Q: What does AM05 give for face-centered cubic tantalum metal (remark: doubtful: it includes the strain energy of another functional's geometry)?
A: The energy relative to the body-centred cubic (bcc) structure is 268.7 meV per atom.